ottemannite Sn$_{2}$S$_{3}$ (space group Pnma, orthorhombic), (001) face; r²SCAN+rVV10; ionization potential 5.46 eV [measured: Sn2S3 (Pnma): ionisation energy = 4.66 eV (single crystal, 300 K, XPS)]
AgSeO3 (space group C2/m), (001) surface; r²SCAN+rVV10; ionization potential 5.87 eV
scheelite-type CaMoO$_{4}$ (space group I4$_{1}$/a, tetragonal), (001) face; r2SCAN; ionization potential 7.74 eV
triclinic CdGe$_{2}$O$_{5}$ (space group P$\bar{1}$, triclinic), (110) face; r2SCAN; ionization potential 7.27 eV
orthorhombic KGd(CO$_{3}$)$_{2}$ (space group Pmc2$_{1}$, orthorhombic), (110) face; r2SCAN; ionization potential 5.27 eV
hexagonal BaZnSiO$_{4}$ (space group P6$_{3}$, hexagonal), (10$\bar{1}$0) face; r2SCAN; ionization potential 6.06 eV
orthorhombic PbIBr (space group Pnma, orthorhombic), (101) face; r²SCAN+rVV10; ionization potential 6.42 eV
triclinic CuMgP$_{2}$O$_{7}$ (space group P$\bar{1}$, triclinic), (011) face; r²SCAN+U+rVV10; ionization potential 7.41 eV
orthorhombic HfSn$_{7}$O$_{16}$ (space group Immm, orthorhombic), (100) face; r2SCAN; ionization potential 7.76 eV
orthorhombic CaSn$_{2}$O$_{3}$ (space group Pnma, orthorhombic), (010) face; r²SCAN+rVV10; ionization potential 5.07 eV
tetragonal MgInGaTe$_{4}$ (space group I$\bar{4}$, tetragonal), (100) face; r2SCAN; ionization potential 5.60 eV
monoclinic Ba$_{2}$YAg$_{5}$S$_{6}$ (space group C2/m, monoclinic), (31$\bar{1}$) face; r2SCAN; ionization potential 4.74 eV